DFT results

With r2SCAN+rVV10//rev-vdW-DF2, we obtain for the reaction RhCp(CO)2* + H* → Rh(CO)2* + CpH* on Rh(100) (remark: the same calculation in rev-vdW-DF2 missed its lab check; an adsorbate's ring lies on the surface, and has nearly left its metal; the saddle is only one stage's, and another may be higher; DFT didn't follow the whole path) a reaction barrier referenced to the separately adsorbed reactants of 1.13 eV. With RPBE//rev-vdW-DF2, we obtain for the reaction Ir(MeCp)(cod)* + O* → Ir(cyclo[C(CH2)CHCHCHCH])(cod)* + OH* on Ir(111) precovered with 5.0 O per nm² (1.61 nm² cell, cod: 1,5-cyclooctadiene) a reaction barrier referenced to the separately adsorbed reactants of 1.37 eV.